Simulation summary

compound & space group & case & theory & result \\
\hline
rhombohedral MgHg2ZnTe4 & R3m & - & optB88-vdW & volume 34 Å³ per atom \\
tetragonal HfZr2TiO8 & P-42m & -0.5% biaxial strain parallel to (100) & r²SCAN & lattice constant c 5.037 Å; density 6.891 g/cm³; mean distance to the nearest neighbour 1.990 Å; shortest distance from Zr to its first shell of neighbours 2.093 Å; longest distance from Zr to its first shell of neighbours 2.333 Å; strain normal to the (100) plane 0.386 % \\